Simulation summary

HSE06 ΔSCF on r2SCAN+rVV10 geometries gives an F atom (bonded to Xe, and to Ti of the surface) of intact adsorbed XeF2 on hydroxylated (001) surface of anatase TiO₂ with 4.7 terminal OH groups per nm² (adsorption density 0.78 nm⁻²) (remark: not checked against measurements; the real surface's full reconstruction is left out; at best metastable, as a reacted form is lower; less sure, as electrons probably drifted into a level that the hole pulls down) a F 1s binding energy minus that of F bonded to Xe in gaseous XeF₂ of -0.54 eV.
r2SCAN-D4//ωB97X-D3(BJ) gives gaseous SeH(hmds) (name: (bis(trimethylsilyl)amido)hydridoselenium) (remark: not checked against measurements) a vertical ionisation energy (VIE) of 8.17 eV, a first adiabatic ionization energy of 7.12 eV, an electron affinity (adiabatic) of 1.05 eV and a vertical photodetachment energy of the anion of 2.62 eV.
LC-ωPBE gives a Ge dangling bond with three Ge back-bonds in the near-interface region of Ge(001) covered by GeO₂ (1.5 Å into the Ge from interface 2, total charge 0, reaction: Ge• + HCl → Ge-Cl + H) (remark: one path at one site in one model; the released atom ends up bonded, not free; an end point may not be fully relaxed; not checked against measurements) a final-state energy relative to the isolated neutral dangling bond and gas-phase HCl of 1.36 eV.
r2SCAN gives a Ga atom (neighbours O at 1.87, 1.91, 1.98 and 2.00 Å; H at 1.68 Å; nearest metal Ga at 2.88 Å; 1.68 Å from the defect) at an O vacancy holding one H (charge +1; as H on metal; the missing O was bonded to 2 Ga and 1 Zn; nearest metals Ga at 1.7 Å, Zn at 1.8 Å, Ga at 3.0 Å, Zn at 3.3 Å and Ga at 3.5 Å) in a-Ga-Zn-O (cation ratio Ga:Zn = 2:1) (remark: such values missed their lab check; a learned potential made the glass) a gallium-71 quadrupolar coupling C_Q of -8.4 MHz and an EFG asymmetry parameter η of 0.72.
rev-vdW-DF2 gives the Cl adatom on the mixed Si/Ti-terminated Ti₅Si₃(0001) surface (Cl areal density 2.1 nm⁻², minimum-energy site) a z(Cl) − z(top atoms of clean surface) of 1.55 Å, a closest chlorine–titanium contact distance of 2.51 Å and a net charge on chlorine (Bader partitioning) of -0.72 e.
r2SCAN+rVV10 predicts that the reaction O-H* + SnBr4 → O-SnBr3* + HBr (first ligand exchange) on hydroxylated (010) surface of β-Ga₂O₃ with terminal and bridging OH densities of 5.8 and 5.8 nm⁻², respectively (surface cell area 1.37 nm²) (remark: this method missed its lab check on barriers; a higher saddle may lie on the way; a lower path may exist; the path ends above the lowest product, and the step's own rise may be far lower) has an energetic span of the reaction path, desorption included (largest rise from any state to a later one) of 1.68 eV.
HSE06 on r2SCAN geometries predicts that α-Ga₂O₃ (R-3c) doped with Si on 6.25% of the Ga sites (2.6×10²¹ cm⁻³) (periodic dopants in charge state q = 0, undoped lattice parameters from r2SCAN, w/o SOC) (remark: not checked against measurements) has a penetration of the Fermi level into the conduction band of the impurity-free host with as many electrons in a uniform positive background of 1.926 eV.
r2SCAN gives a Zn atom occupying an Al lattice site adjacent to a Mg atom occupying an Al lattice site in wurtzite AlN (most favourable atomic arrangement for each defect charge) (remark: not checked against measurements) a lowest eigenvalue of the elastic dipole tensor in charge state -1, with the Fermi level at the VBM (positive for lattice expansion) of 0.5 eV, a middle principal elastic dipole moment at charge -1, Fermi level at VBM (sign convention: positive expands the crystal) of 16.5 eV and a maximum principal elastic dipole, charge -1, E_F − E_VBM = 0 (positive for expansion) of 17.0 eV.
PBEsol on HSE06 geometries gives C on O's site next to Nb on Zr's site in monoclinic ZrO2 (space group P21/c) (charge 0, spin 1/2, on the O site with 4 Zr at a mean 2.21 Å, about C1 symmetry, nucleus: O with 3 Zr at 2.14 to 2.27 Å and 1 Nb at 2.33 Å, 2.63 Å from the atom with the most spin) (remark: this charge is never the stable one) a ¹⁷O isotropic hyperfine coupling constant of -13.9 MHz, a uniaxial hyperfine constant b of the oxygen-17 nucleus (A∥ = a + 2b) of -5.29 MHz, an electric quadrupole interaction constant eQV_zz/h of O-17 of -1.51 MHz and an integrated spin magnetization in the atom's Voronoi volume of 0.035 electrons.
RPBE//rev-vdW-DF2 gives the reaction Si2H6* → 2 SiH3* on Si-terminated tetragonal WSi2(112) precovered with 4.8 CH3 per nm² (1.24 nm² surface supercell) (remark: the barrier may be too high, as the path starts above the reactants' lowest state; the layer rearranges into a higher form than its reference, and a lower one may exist; the reactant is unbound in this method, so this means little) a forward barrier E_a,fwd, referenced to the adsorbed reactant of 2.68 eV.
r2SCAN predicts that Hf on La's site next to interstitial O in hexagonal La2O3 (space group P-3m1) (charge -1, C3 but nearly C3v symmetry, local vibrational mode: the 2nd highest of 4, mostly of atoms other than the defect's O) (remark: its lab check passed, but had no case like this; the structure may be metastable in r2SCAN) has a change in harmonic vibrational frequency upon ¹⁸O labeling of the ¹⁶O atom of the defect of -1.0 cm^-1.
r2SCAN + one-dimensional multiphonon theory with HSE06 coupling gives Sn on Ga's site next to a vacancy of As in zinc-blende GaAs (space group F-43m) (net spin 0 μB at charge +2 and 1 μB at charge +1) (remark: one charge is never the lowest (negative U); the carrier changes its orbital on the way; from an extrapolated curve; such values missed their lab check badly, and real capture can be far faster) a direct non-radiative multiphonon capture cross-section for electrons at 300 K, defect initially in charge state +2 of 2.9e-14 cm².
r2SCAN-D4//ωB97X-D3(BJ) predicts that gaseous ZrFCl (name: chlorofluorozirconium) (remark: not checked against measurements; a ground state's spin is unsure; this method's vertical and adiabatic electronic energies are in an impossible order, so at least one is poor) has an electron affinity (adiabatic) of 0.96 eV.
r2SCAN gives a free-standing 0.7 nm thick (110) film of Nb (space group Im-3m) (3 atomic layers, with 6.4 H atoms/nm² adsorbed in an ordered layer on the top face, 300 K, current along [1-1-1]) (remark: not checked against measurements) a ballistic conductance per unit width for a Fermi level shift of -0.2 eV of 10.3 G₀/nm, a ballistic conductance per unit width for a Fermi level shift of -0.1 eV of 10.3 G₀/nm, a ballistic conductance per unit width for a Fermi level shift of +0.1 eV of 10.1 G₀/nm and a ballistic conductance per unit width for a Fermi level shift of +0.2 eV of 10.7 G₀/nm.
RPBE ΔSCF on r2SCAN+rVV10 geometries gives a C atom (in C5H13O2Si; bonded to 3 H and C) of reacted Si(nPr)(OMe)3 (split into C5H13O2Si (on W) and CH3O (on W)) on bare W(110) (coverage 0.67 per nm²) (remark: its lab check passed, but had no case like this; other products may be lower; the hole is probably overscreened in this small cell; a charge-transfer final state, so the main line may lie higher) an E_B(C 1s) (E_F = 0, calibrated to one experimental line) of 285.46 eV.
r2SCAN predicts that Ga solute atom at the [0001]-tilt Σ7 (213̄0) symmetric GB in hexagonal close-packed Ru (solute on the Ru site 2.7 Å away from the interface plane, boundary area of 0.61 nm² per solute atom) (remark: this method missed its lab check) has a solute segregation energy, referenced to a substitutional site in bulk Ru (negative values favour segregation) of -0.46 eV.